compound & case & theory & remark & result \\
\hline
amorphous oxide with a metal composition of In:Ga:Zn = 2:1:1 & O atom (bonded to 3 In; 3.43 Å from the defect) at an O vacancy holding two H (charge 0; as two H on metals; the missing O was bonded to 2 In and 2 Zn; nearest metals Zn at 2.0 Å, In at 2.1 Å, In at 2.2 Å, Zn at 2.5 Å and Zn at 3.4 Å) & LAK on r²SCAN geometries & such values missed their lab check; a learned potential made the glass & quadrupole coupling C_Q of ¹⁷O 4.00 MHz \\
a-InGaZnO$_4$ & O atom (bonded to 3 Ga; 3.29 Å from the defect) at an O vacancy (charge 0; the missing O was bonded to 1 In, 2 Ga and 1 Zn; nearest metals Ga at 1.5 Å, Ga at 1.7 Å, Zn at 2.2 Å, In at 2.4 Å and Ga at 3.5 Å) & HSE06 on r²SCAN geometries & such values missed their lab check; a learned potential made the glass & quadrupole coupling C_Q of ¹⁷O 5.69 MHz \\
amorphous oxide with a metal composition of In:Ga:Zn = 1:1:2 & O atom (neighbours Ga at 1.87 Å (which has 4 O), Zn at 1.91 Å (5 O), In at 2.13 Å (4 O), Zn at 2.16 Å (3 O); 2.5 Å from the defect) at interstitial H (charge -1; as H on metal; nearest metals Zn at 1.7 Å, Zn at 1.9 Å, In at 2.2 Å, Zn at 2.7 Å and Ga at 3.5 Å) & r2SCAN meta-GGA & such values missed their lab check; a learned potential made the glass; usually not the lowest form at this charge & quadrupole coupling C_Q of ¹⁷O 2.94 MHz; field-gradient asymmetry η 0.32 \\
amorphous In-Ga-Zn oxide (In:Ga:Zn = 1:3:2) & O atom (bonded to 2 Ga and 1 Zn; 3.52 Å from the defect) at an O vacancy holding one H (charge +1; as H on metal; the missing O was bonded to 1 In, 1 Ga and 1 Zn; nearest metals Zn at 1.8 Å, In at 2.2 Å, Ga at 2.7 Å, Zn at 3.3 Å and Zn at 3.7 Å) & HSE06 on r²SCAN geometries & such values missed their lab check; a learned potential made the glass & quadrupole coupling C_Q of ¹⁷O 5.22 MHz \\
amorphous In-Ga oxide (In:Ga = 1:2) & O atom (bonded to 1 In and 2 Ga; 3.90 Å from the defect) at an O vacancy (charge +2; the missing O was bonded to 1 In and 2 Ga; nearest metals In at 1.9 Å, Ga at 2.0 Å, Ga at 2.1 Å, In at 3.3 Å and In at 3.4 Å) & LAK on r²SCAN geometries & such values missed their lab check; a learned potential made the glass; includes a lasting rearrangement of the glass & quadrupole coupling C_Q of ¹⁷O 5.47 MHz \\
amorphous In-Ga-Zn oxide (In:Ga:Zn = 1:3:6) & O atom (bonded to 1 Ga and 3 Zn; 3.00 Å from the defect) at interstitial H (charge -1; as H on metal; nearest metals Zn at 1.6 Å, Zn at 1.7 Å, Zn at 2.7 Å, Zn at 3.0 Å and Zn at 3.0 Å) & r2SCAN meta-GGA & such values missed their lab check; a learned potential made the glass; usually not the lowest form at this charge; the sign means little, as η is near 1 & quadrupole coupling C_Q of ¹⁷O 1.66 MHz; field-gradient asymmetry η 0.96 \\
amorphous oxide with a metal composition of In:Ga:Zn = 1:2:1 & O atom (bonded to 2 In and 1 Ga at 1.80 to 2.15 Å), pristine, quenched model 1 & r²SCAN with semicore states & such values missed their lab check; a learned potential made the glass & quadrupole coupling C_Q of ¹⁷O 5.57 MHz \\
amorphous oxide of In and Zn in the atomic ratio 1:5 & O atom (bonded to 1 In and 3 Zn; 3.00 Å from the defect) at an O vacancy holding one H (charge +1; as H on metal; the missing O was bonded to 3 In; nearest metals In at 2.1 Å, In at 2.2 Å, In at 2.9 Å, In at 3.5 Å and Zn at 3.6 Å) & r2SCAN meta-GGA & such values missed their lab check; a learned potential made the glass & quadrupole coupling C_Q of ¹⁷O 1.62 MHz; field-gradient asymmetry η 0.56 \\
amorphous In-Ga-Zn oxide (In:Ga:Zn = 2:2:1) & O atom (neighbours Ga at 1.82 Å (which has 4 O), In at 2.11 Å (5 O), In at 2.27 Å (6 O); 2.36 Å from the defect) at interstitial H (charge -1; as H on metal; nearest metals In at 2.0 Å, Ga at 2.1 Å, In at 2.2 Å, Ga at 2.6 Å and Ga at 3.0 Å) & HSE06 on r²SCAN geometries & such values missed their lab check; a learned potential made the glass; usually not the lowest form at this charge & quadrupole coupling C_Q of ¹⁷O -5.25 MHz; field-gradient asymmetry η 0.87 \\
amorphous oxide with a metal composition of In:Ga:Zn = 2:1:2 & O atom (bonded to 2 In, 1 Ga and 1 Zn at 1.90 to 2.36 Å), pristine, quenched model 3 & r2SCAN meta-GGA & such values missed their lab check; a learned potential made the glass & quadrupole coupling C_Q of ¹⁷O -3.73 MHz; field-gradient asymmetry η 0.69 \\
amorphous oxide of In and Ga in the atomic ratio 2:1 & O atom (bonded to 2 In and 1 Ga; 2.83 Å from the defect) (the lower in coupling of 2 such) at an O vacancy (charge 0; the missing O was bonded to 3 In and 1 Ga; nearest metals In at 1.7 Å, In at 2.0 Å, Ga at 2.2 Å, In at 2.7 Å and Ga at 3.3 Å) & LAK on r²SCAN geometries & such values missed their lab check; a learned potential made the glass; includes a lasting rearrangement of the glass & quadrupole coupling C_Q of ¹⁷O 4.20 MHz \\
amorphous oxide with a metal composition of In:Ga:Zn = 3:1:2 & O atom (bonded to 3 In; 2.01 Å from the defect) at interstitial H (charge -1; as a hydroxyl; nearest metals In at 2.6 Å, In at 2.7 Å, In at 3.0 Å, In at 3.0 Å and In at 3.1 Å) & HSE06 on r²SCAN geometries & such values missed their lab check; a learned potential made the glass; the structure isn't a minimum in HSE06; it may ionize in a larger cell; metals trap two of the electrons, and in HSE06 such forms are almost never as stable as charge +1; includes a lasting rearrangement of the glass & quadrupole coupling C_Q of ¹⁷O 2.83 MHz \\
amorphous oxide with a metal composition of In:Ga:Zn = 4:2:3 & O atom (bonded to 1 In and 3 Zn at 1.99 to 2.04 Å), pristine, quenched model 4 & r2SCAN meta-GGA & such values missed their lab check; a learned potential made the glass & quadrupole coupling C_Q of ¹⁷O -3.78 MHz; field-gradient asymmetry η 0.21 \\
amorphous oxide with a metal composition of In:Ga:Zn = 2:1:3 & O atom (bonded to 2 In and 1 Zn; to 2 In and 2 Zn without the defect; 2.73 Å from the defect) at an O vacancy holding two H (charge 0; as two H on metals; the missing O was bonded to 1 In, 1 Ga and 2 Zn; nearest metals Ga at 1.9 Å, Zn at 2.1 Å, Zn at 2.1 Å, In at 2.4 Å and Zn at 3.3 Å) & HSE06 on r²SCAN geometries & such values missed their lab check; a learned potential made the glass & quadrupole coupling C_Q of ¹⁷O 5.19 MHz \\
a-Ga$_2$O$_3$ & O atom (bonded to 3 Ga at 1.84 to 1.91 Å), pristine, quenched model 4 & r2SCAN meta-GGA & such values missed their lab check; a learned potential made the glass & quadrupole coupling C_Q of ¹⁷O 7.18 MHz; field-gradient asymmetry η 0.08 \\
amorphous oxide with a metal composition of In:Ga:Zn = 10:1:1 & O atom (bonded to 4 In at 2.15 to 2.26 Å), pristine, quenched model 4 & r2SCAN meta-GGA & such values missed their lab check; a learned potential made the glass & quadrupole coupling C_Q of ¹⁷O 2.15 MHz; field-gradient asymmetry η 0.68 \\
amorphous oxide of In and Zn in the atomic ratio 1:3 & O atom (bonded to 2 In and 2 Zn; 3.21 Å from the defect) at an O vacancy (charge 0; the missing O was bonded to 2 In and 2 Zn; nearest metals Zn at 1.6 Å, Zn at 1.8 Å, In at 1.9 Å, In at 2.8 Å and Zn at 2.9 Å) & HSE06 on r²SCAN geometries & such values missed their lab check; a learned potential made the glass & quadrupole coupling C_Q of ¹⁷O -2.51 MHz \\
amorphous oxide with a metal composition of In:Ga:Zn = 5:1:6 & O atom (bonded to 1 In, 1 Ga and 2 Zn; 2.67 Å from the defect) at an O vacancy holding one H (charge +1; as H on metal; the missing O was bonded to 1 In, 1 Ga and 1 Zn; nearest metals Zn at 1.8 Å, Ga at 2.0 Å, In at 2.7 Å, Zn at 3.3 Å and Zn at 3.4 Å) & LAK on r²SCAN geometries & such values missed their lab check; a learned potential made the glass & quadrupole coupling C_Q of ¹⁷O 3.50 MHz \\
amorphous oxide with a metal composition of In:Ga:Zn = 3:1:1 & O atom (bonded to 2 In, 1 Ga and 1 Zn at 1.91 to 2.32 Å), pristine, quenched model 1 & LAK on r²SCAN geometries & such values missed their lab check; a learned potential made the glass & quadrupole coupling C_Q of ¹⁷O 2.53 MHz \\
amorphous oxide of In and Ga in the atomic ratio 1:1 & O atom (bonded to 2 In and 1 Ga at 1.94 to 2.03 Å), pristine, quenched model 3 & HSE06 on r²SCAN geometries & such values missed their lab check; a learned potential made the glass & quadrupole coupling C_Q of ¹⁷O 5.88 MHz \\
amorphous oxide of In and Zn in the atomic ratio 5:1 & O atom (bonded to 4 In and 1 Zn; 3.44 Å from the defect) at an O vacancy holding two H (charge +2; as one H on metal and a hydroxyl; the missing O was bonded to 4 In and 1 Zn; nearest metals Zn at 2.0 Å, In at 2.3 Å, In at 2.6 Å, In at 2.7 Å and In at 2.8 Å) & r2SCAN meta-GGA & such values missed their lab check; a learned potential made the glass & quadrupole coupling C_Q of ¹⁷O -2.07 MHz; field-gradient asymmetry η 0.64 \\
amorphous In-Ga oxide (In:Ga = 1:5) & O atom (bonded to 1 In and 2 Ga; 3.21 Å from the defect) at an O vacancy holding one H (charge -1; as H on metal; the missing O was bonded to 1 In and 2 Ga; nearest metals Ga at 1.9 Å, In at 2.0 Å, Ga at 2.4 Å, Ga at 3.4 Å and Ga at 3.6 Å) & r2SCAN meta-GGA & such values missed their lab check; a learned potential made the glass; metals trap two of the electrons, and in HSE06 such forms are almost never as stable as charge +1 & quadrupole coupling C_Q of ¹⁷O 5.61 MHz; field-gradient asymmetry η 0.14 \\